First-principles data

r2SCAN on HSE06 geometries run on wurtzite aluminium nitride, vanadium-on-Al substitution, charge +1, spin 1/2, about Cs symmetry, nucleus: V with 4 N at 1.87 to 1.91 Å, part of the defect and with the most spin (remark: transition-metal guests' couplings missed their lab check; sensitive to the k-mesh; the orbital term is left out, and may be large) finished: isotropic ⁵¹V hyperfine coupling constant = -48.6 MHz, ⁵¹V anisotropic hyperfine coupling constant b (A_∥ = A_iso + 2b) = -92.4 MHz
HSE run on 4H-carborundum, complex of the C vacancy and a vanadium-on-Si substitution, 4H polytype, charge +1, spin 1, on the hexagonal site of C and the hexagonal site of Si, about C3v symmetry, nucleus: V with 3 C at 2.01 to 2.02 Å, part of the defect and with the most spin (remark: transition-metal guests' couplings missed their lab check; the orbital term is left out, and may be large) finished: isotropic ⁵¹V hyperfine coupling constant = -42.6 MHz, ⁵¹V anisotropic hyperfine coupling constant b (A_∥ = A_iso + 2b) = 4.24 MHz